Crystal	Method	Remark	C-H distance in the transition state (breaking bond) [Å]	Magnitude of the transition state's imaginary frequency (rigid slab) [cm-1]	Net Bader charge on the adsorbate in the transition state [e]	Zero-point correction to the forward barrier [eV]
the reaction CH3C(CH3)CH3* → CH3C(CH2)CH3* + H* on Ru(0001)	rev-vdW-DF2	the saddle is mainly another motion than the bond's breaking	1.16	170	-0.13	-0.05